With one-shot HSE06 on r2SCAN+rVV10 orbitals and geometries, we obtain for a free-standing (011) film of 8 cation layers cut from non-polar orthorhombic (Pbcn) HfO2 (indexed on a 4.9 × 5.7 × 5.2 Å cell, bare) (remark: not checked against measurements; the k-mesh can miss a band edge) an IP (average of both sides) of 8.23 eV, a χ (mean of both faces) of 2.29 eV and a calculated electronic band gap (counting any surface states) of 5.94 eV.
With r2SCAN+rVV10, we obtain for a substrate-free ZrO₂ film with a thickness of 8 cation layers, cut parallel to the (101) plane of the polar Pca21 crystal (polar along c, each face carrying 1 NH₃ per 37 Å² surface cell) (remark: not checked against measurements; it may have no barrier to the lower form; sensitive to the arrangement of H; only metastable; the k-mesh can miss a band edge) an ionization potential (IP) on the positive-polarization side of 4.43 eV, an IP on the negative side of the polarization of 5.70 eV, an electron affinity E_vac − E_C on the side with positive bound polarization charge of 1.69 eV, an electron affinity (negative polarization face) of 2.97 eV and a calculated electronic band gap (counting any surface states) of 2.74 eV.